Computed values

K2H7P3O9 in P-1 was studied in DFT-r2SCAN, where its electron band mass equals 3.70 m₀.
Within r²SCAN+rVV10, Rb2TcBr2Cl4 in I4/mmm is found to have an electron band mass of 3.40 m₀.
Within r²SCAN+rVV10, BaSr2CdBr8 in P2/m is found to have an electron band mass of 0.56 m₀.
Within r²SCAN+rVV10, LaYSe3 in Pmmn is found to have an electron band mass of 0.42 m₀.
Within r²SCAN+rVV10, Ta3Se2 in Aem2 is found to have an electron band mass of 0.68 m₀.
Within r²SCAN+rVV10, Rb2Sn2(NH3) in P21/c is found to have an electron band mass of 0.40 m₀.
Ba2Ge5N8 in Pmn21 was studied in DFT-r2SCAN, where its electron band mass equals 0.29 m₀.
Within r²SCAN+U, TlZnMoF6 in Imma is found to have an electron band mass of 1.70 m₀.
Within DFT-r2SCAN, CsPO3 in Pnma is found to have an electron band mass of 0.48 m₀.
Within r²SCAN+U+rVV10, MnIn2Br4 in Fddd is found to have an electron band mass of 0.92 m₀.
C10H12CdO8 in C2/c was studied in r²SCAN+rVV10, where its electron band mass equals 12.00 m₀.
Within DFT-r2SCAN, RbUSbO6 in Imma is found to have an electron band mass of 30.00 m₀.
Within DFT-r2SCAN, Sm2Te4O11 in C2/c is found to have an electron band mass of 2.00 m₀.
Within r²SCAN+rVV10, Na2InNpCl8 in P-1 is found to have an electron band mass of 0.72 m₀.
Within r²SCAN+U+rVV10, CsYMnBr6 in P312 is found to have an electron band mass of 2.30 m₀.
Co3VSe2S2 in Cmm2 was studied in DFT-r2SCAN, where its electron band mass equals 3.00 m₀.
Within r²SCAN+rVV10, CsPmCdTe3 in Cmcm is found to have an electron band mass of 0.58 m₀.
Within DFT-r2SCAN, CaS3O10 in P21/c is found to have an electron band mass of 1.00 m₀.
Within r²SCAN+rVV10, RbKMg2Sb2 in P4mm is found to have an electron band mass of 0.31 m₀.
Within r²SCAN+rVV10, MgSn3Cl8 in C222 is found to have an electron band mass of 0.41 m₀.
Within DFT-r2SCAN, Na2TlBO3 in Pmmn is found to have an electron band mass of 0.67 m₀.
Within r²SCAN+rVV10, BaMg2Se3 in Immm is found to have an electron band mass of 0.44 m₀.
NaAg2Bi3S6 in C2/m was studied in DFT-r2SCAN, where its electron band mass equals 0.28 m₀.
K3FeNp2O9 in P-3m1 was studied in DFT-r2SCAN, where its electron band mass equals 13.00 m₀.